Simulation summary

Task: estimate the vdW-DF-cx result for Mg3ZnO4 in P4/mmm.
Answer: calculated E_g (direct) 3.421 eV

Q: What does MACE-MPA-0 (machine-learned potential) give for Zn₂HfSiO₆ in R3, No. 146?
A: The lowest optical-branch frequency at the BZ center (negative for an imaginary mode) is 97.76 1/cm.

Task: estimate the PBE+U result for CuCo₂BiO₄ in C2/m, No. 12 (remark: doubtful).
Answer: N(E) within ~0.2 eV of E_F 0.262 states/eV per atom

Q: What does DFT (PBEsol) give for diaspore-type HGaO₂ (remark: doubtful)?
A: The harmonic average of the effective mass of holes over crystal directions is 2.675 m₀.

Task: estimate the DFT (PBE) result for Be5Fe2Al4 in C2/m (-1.2% biaxial strain in the (001) plane).
Answer: N(E) within ~0.4 eV of E_F 0.379 states/eV per atom, strain-induced change in total energy 3.250 meV per atom and mean in-plane stress (negative in compression) -3.852 GPa

Q: What does WC give for cubic barium metatitanate (+1.5% uniaxial strain along [110])?
A: The calculated E_g (direct) is 1.790 eV.
In experiments on unstrained BaTiO3 (Pm-3m), the band gap is 3.41 eV (thermal gap from high-temperature equilibrium conductivity (above 600 C), conductivity minimum vs PO2).

Q: What does r2SCAN meta-GGA give for Al3Ga3WO12 in R3 (at 9 GPa)?
A: The volume per atom is 9 Å³/atom.

Q: What does DFT (PBE) give for Ga₃AlN₃P in P3m1, No. 156 (+0.75% biaxial strain in the (0001) plane)?
A: The calculated bandgap energy is 0.0 eV.

Q: What does DFT-LDA give for Rb₂CaH₂Cl₂ in P4/mmm, No. 123?
A: The calculated E_g (direct) is 3.395 eV.

Task: estimate the DFT-LDA result for ordered ZrSe₀.₅Te₁.₅ in P3m1, No. 156 (-0.5% biaxial strain in the (0001) plane).
Answer: strain-induced change in total energy 0.524 meV per atom and mean in-plane stress (negative in compression) -0.623 GPa

Task: estimate the DFT (PBEsol) result for MnPt₂CoB₂ in Cm, No. 8 (+3.6% biaxial strain in the (001) plane).
Answer: lattice constant a 7.770 angstrom, unit cell dimension b 4.676 angstrom, cell length c 5.287 angstrom, ρ 13.32 g/cm^3, mean nearest-neighbor separation 2.150 angstrom and shortest center-to-vertex distance in the B coordination polyhedron 1.966 angstrom

Task: estimate the DFT (PBEsol) result for GaAl₂B₃N₆ in Cm, No. 8 (+3% uniaxial strain along [100]).
Answer: harmonic average of the effective mass of holes over crystal directions 0.796 m₀, strain-induced change in total energy 8.198 meV per atom and stress along the uniaxial loading direction (positive for tension) 9.400 GPa